{"formula": "gaseous TeCl(OMe)⁻", "case": "doublet, anion of: chloro(methoxo)tellurium", "xc": "ωB97X-D3(BJ)", "r(Te-Cl) [Å]": 2.677, "r(Te-O) [Å]": 2.065, "angle subtended at Te by Cl and O [deg]": 178}
{"formula": "gas-phase dissociative ionization e⁻ + Ge(NHMe)(NEtMe) → Ge(NHMe)⁺ + NEtMe + 2 e⁻", "xc": "r²SCAN-D4//ωB97X-D3(BJ)", "remark": "not checked against measurements", "0 K thermochemical threshold energy [eV]": 9.60}
{"formula": "wurtzite ZnO", "sg": "P63mc", "case": "Li on Zn's site, charge -1, atom: O with 3 Zn at 1.92 to 1.93 Å and 1 Li at 1.98 Å, 2.0 Å from the defect", "xc": "PBEsol ΔSCF on r²SCAN geometries", "remark": "such values missed their lab check", "O 1s binding energy shift with respect to the pristine bulk [eV]": -0.94}
{"formula": "amorphous indium-zinc oxide (1:3 In:Zn)", "case": "O atom (bonded to 2 In and 2 Zn; 2.81 Å from the defect) at interstitial H (charge -1; as a hydroxyl; nearest metals Zn at 2.3 Å, Zn at 2.4 Å, In at 2.7 Å, Zn at 2.7 Å and Zn at 2.8 Å)", "xc": "r2SCAN", "remark": "such values missed their lab check; a learned potential made the glass; it may ionize in a larger cell; metals trap two of the electrons, and in HSE06 such forms are almost never as stable as charge +1", "¹⁷O quadrupolar coupling constant C_Q [MHz]": 1.92, "η (EFG)": 0.60}